Calculated properties

WAg5Zn4 (P4/mmm) / PET-OMat-S (machine-learned potential) / polycrystalline shear modulus in the Voigt-Reuss-Hill approximation 23.27 GPa / Young's modulus E in the Hill approximation 64.71 GPa / second-order elastic constant C11 185.8 GPa / second-order elastic constant C12 45.17 GPa / second-order elastic constant C13 82.42 GPa / second-order elastic constant C33 109.0 GPa
Hf2NbSi2Ge (Cmmm) / DFT (PBEsol) / polycrystalline shear modulus in the Voigt-Reuss-Hill approximation 42.67 GPa / Young's modulus E in the Hill approximation 116.3 GPa / polycrystalline Poisson's ratio ν (Hill average) 0.363 / longitudinal wave velocity of the polycrystalline aggregate 4.560 km s⁻¹ / vt (polycrystal) 2.116 km s⁻¹ / θD from elastic constants 277.0 K